DFT results

| Compound | Symmetry | System | Method | Remark | Result | observed |
|---|---|---|---|---|---|---|
| monoclinic NiCu | C2 | - | GGA-PBEsol | doubtful | spin polarization ratio near the Fermi energy -32.22 % | - |
| hexagonal Ba$_{2}$TlPCl$_{2}$ | P-6m2 | under biaxial strain of +4.5% in the (0001) plane, other dimensions fixed | HSE06@PBE | - | theoretical band gap E$_{g}$ 1.09 eV | - |
| monoclinic NaMg$_{2}$AlSeS$_{3}$ | Cm | +1% (010) biaxial strain | GGA-PBEsol | - | theoretical band gap E$_{g}$ 2.92 eV | - |
| tetragonal LiIn$_{2}$BiSe$_{2}$ | I-4m2 | - | GGA-PBEsol | - | cell volume per atom 29.4 A^3/atom | - |
| Pb2Cd2ZnSe5 | Cm | - | r2SCAN meta-GGA | - | cell volume per atom 30.5 A^3/atom | - |
| trigonal TiNb$_{3}$S$_{8}$ | P-3m1 | - | r2SCAN+D3(BJ) | - | DOS near E$_{F}$ (about ±0.4 eV) 0.495 states/eV per atom | - |
| B2 scandium arsenide | - | - | HSE06 hybrid DFT | doubtful | average electron speed at the Fermi level 3.644 10⁵ m/s | - |
| cubic MoRu$_{12}$ | Im-3 | - | PET-OMat-S (machine-learned potential) | - | longitudinal sound velocity v$_{l}$ (polycrystalline) 5.619 km s⁻¹; transverse sound velocity v$_{t}$ of the polycrystalline aggregate 2.502 km s⁻¹; Debye characteristic temperature from elastic data 345.1 K | - |
| YWN3 | P21/m | - | r2SCAN meta-GGA | - | formation energy per atom -1.22 eV atom⁻¹ | - |
| PuI3 | P63/m | - | GGA-PBEsol | - | formation energy per atom -1.32 eV atom⁻¹ | PuI3 (orthorhombic, Cmcm): formation enthalpy -560 kJ/mol (298 K) |
| GeSeTe | - | free-standing 2D crystal, -1% in-plane biaxial strain | MS2 | - | DOS near E$_{F}$ (about ±0.2 eV) 0.565 states/eV per atom; E$_{strain}$ 3.081 meV/atom; avg. in-plane σ$_{2D}$ (tension > 0) -0.803 N/m | - |
| orthorhombic lithium tetraselenophosphate | Pmn2$_{1}$ | -2.4% (010) biaxial strain | GGA-PBEsol | - | cell volume per atom 22.1 A^3/atom | - |